Calculated properties

## ordered Ge0.75Si0.25 [P-4m2]
DFT-HSE06 results
computed Eg: 0.94 eV

## BiTeF [R-3m]
DFT-r2SCAN results
computed Eg (direct): 1.379 eV

## Be4Se3O [P-43m]
DFT-PBEsol results
computed Eg: 1.45 eV

## NaAlSe2 [C2/c], +1.6% isotropic strain within the (001) plane
DFT-PBEsol results
remark: without LO-TO splitting
highest optical phonon frequency at Γ: 412 cm-1

## Cs2LaBiS4 [P2/m]
PET-OMat-S (machine-learned potential) results
lowest q = 0 optical phonon frequency ν_opt (minus sign if imaginary): 12.33 cm-1

## Zr2B [R3m]
DFT-HSE06 results
average volume per atom: 17.0 Å³ per atom

## ZrFeNiSi2 [I-4m2]
DFT-HSE06 results
bulk modulus B: 197 GPa

## CsGaSe2 [C2]
DFT-r2SCAN results
E_f: -1.14 eV atom⁻¹